Calculations on Ta3Pt2 (I4/mmm) with EAM (force field) (remark: doubtful: it relaxed to a cell whose proportions differ from the given one's by over 8%) yield a shear modulus (Hill average) of 50.59 GPa, a Young's modulus (Hill average) of 139.5 GPa, an elastic constant C11 of 226.2 GPa, an elastic constant C12 of 173.4 GPa, an elastic constant C13 of 175.4 GPa and an elastic constant C33 of 226.2 GPa.
With PET-OMat-S (machine-learned potential), we obtain for TaCo₄Si₅ (#123) (cell parameters taken from TaCo₄Al₅) a shear modulus (Hill average) of 24.10 GPa, a Young's modulus (Hill average) of 68.37 GPa, an elastic constant C11 of 180.0 GPa, an elastic constant C12 of 115.4 GPa, an elastic constant C13 of 130.0 GPa and an elastic constant C33 of 148.9 GPa.
Calculations on Ba₂RuCoO₆ (#225) with MACE-MPA-0 (machine-learned potential) yield a shear modulus (Hill average) of 37.60 GPa, a Young's modulus (Hill average) of 102.0 GPa, an elastic constant C11 of 138.4 GPa, an elastic constant C12 of 107.7 GPa, an elastic constant C44 of 67.37 GPa and a Poisson's ratio (Hill average) of 0.356.
With MACE-MPA-0 (machine-learned potential), we obtain for Ru₂CuAl₆ (#71) a shear modulus (Hill average) of 35.44 GPa, a Young's modulus (Hill average) of 95.36 GPa, a Poisson's ratio (Hill average) of 0.345, a longitudinal speed of sound in a polycrystal of 5.625 km/s, a transverse speed of sound in a polycrystal of 2.734 km/s and an elastic Debye temperature of 358.2 K.
With DFT-PBEsol, we obtain for Mg2Pb2P3As (C2) a shear modulus (Hill average) of 20.79 GPa, a Young's modulus (Hill average) of 54.87 GPa, a Poisson's ratio (Hill average) of 0.320, a longitudinal speed of sound in a polycrystal of 4.012 km/s and a transverse speed of sound in a polycrystal of 2.066 km/s.
With PET-OMat-S (machine-learned potential), we obtain for ScAgTiSe4 (Imma) a shear modulus (Hill average) of 17.41 GPa, a Young's modulus (Hill average) of 47.58 GPa, a Poisson's ratio (Hill average) of 0.366, a longitudinal speed of sound in a polycrystal of 4.036 km/s, a transverse speed of sound in a polycrystal of 1.855 km/s and an elastic Debye temperature of 215.1 K.
With PET-OMat-S (machine-learned potential), we obtain for Zr₃Pd₂Ni₂Bi₂As₂ (#6) a shear modulus (Hill average) of 36.67 GPa, a Young's modulus (Hill average) of 98.25 GPa, a Poisson's ratio (Hill average) of 0.340, a longitudinal speed of sound in a polycrystal of 4.074 km/s, a transverse speed of sound in a polycrystal of 2.007 km/s and an elastic Debye temperature of 249.6 K.
With DFT-r2SCAN, we obtain for Mn₃Pb (#221) (remark: not the ground state; doubtful) a shear modulus (Hill average) of 26.54 GPa, a Young's modulus (Hill average) of 70.03 GPa, an elastic constant C11 of 90.92 GPa, a Poisson's ratio (Hill average) of 0.319, a longitudinal speed of sound in a polycrystal of 3.435 km/s and a transverse speed of sound in a polycrystal of 1.770 km/s.
Calculations on Fe7Co2Al3 (Cm) with EAM (force field) yield a shear modulus (Hill average) of 71.31 GPa, a Young's modulus (Hill average) of 183.2 GPa, an energy relative to the Immm order with 67% unlike pairs of -11.49 meV/atom, a Poisson's ratio (Hill average) of 0.285, a longitudinal speed of sound in a polycrystal of 5.994 km/s and a transverse speed of sound in a polycrystal of 3.289 km/s.
With MACE-MPA-0 (machine-learned potential), we obtain for SrZnAsH (R-3m) a shear modulus (Hill average) of 36.55 GPa, a Young's modulus (Hill average) of 88.57 GPa, an elastic constant C11 of 99.47 GPa, an elastic constant C12 of 30.13 GPa, an elastic constant C13 of 25.31 GPa and an elastic constant C33 of 100.1 GPa.
Calculations on SrPt₃B (#99) (cell parameters taken from CaPt₃B) with PET-OMat-S (machine-learned potential) yield a shear modulus (Hill average) of 54.10 GPa, a Young's modulus (Hill average) of 147.8 GPa, an elastic constant C11 of 245.0 GPa, an elastic constant C12 of 162.3 GPa, an elastic constant C13 of 149.4 GPa and an elastic constant C33 of 247.6 GPa.
Calculations on Cd₂PtO₄ (#65) with MACE-MPA-0 (machine-learned potential) yield a shear modulus (Hill average) of 37.93 GPa, a Young's modulus (Hill average) of 101.2 GPa, a Poisson's ratio (Hill average) of 0.334, a longitudinal speed of sound in a polycrystal of 4.406 km/s, a transverse speed of sound in a polycrystal of 2.200 km/s and an elastic Debye temperature of 300.3 K.
With PET-OMAD-S (machine-learned potential), we obtain for ordered In₀.₅Sc₀.₅N (#26) (cell parameters taken from InGaN₂) a shear modulus (Hill average) of 33.24 GPa, a Young's modulus (Hill average) of 94.74 GPa, a Poisson's ratio (Hill average) of 0.425, a longitudinal speed of sound in a polycrystal of 6.608 km/s, a transverse speed of sound in a polycrystal of 2.384 km/s and an elastic Debye temperature of 340.0 K.
Calculations on LaLiIn₅ (#123) with SevenNet-0 (machine-learned potential) yield a shear modulus (Hill average) of 17.35 GPa, a Young's modulus (Hill average) of 45.78 GPa, an elastic constant C11 of 59.11 GPa, an elastic constant C12 of 32.05 GPa, an elastic constant C13 of 33.22 GPa and an elastic constant C33 of 65.54 GPa.
Calculations on LaV₂O₆ (#12) with SevenNet-0 (machine-learned potential) (remark: doubtful: it relaxed to a cell whose proportions differ from the given one's by over 8%) yield a shear modulus (Hill average) of 22.98 GPa, a Young's modulus (Hill average) of 63.32 GPa, a Poisson's ratio (Hill average) of 0.378, a longitudinal speed of sound in a polycrystal of 5.616 km/s, a transverse speed of sound in a polycrystal of 2.489 km/s and an elastic Debye temperature of 326.8 K.
Calculations on EuRu2SiP (I4mm) with PET-OMat-S (machine-learned potential) yield a shear modulus (Hill average) of 78.67 GPa, a Young's modulus (Hill average) of 189.0 GPa, an elastic constant C11 of 251.4 GPa, an elastic constant C12 of 84.33 GPa, an elastic constant C13 of 53.90 GPa and an elastic constant C33 of 126.5 GPa.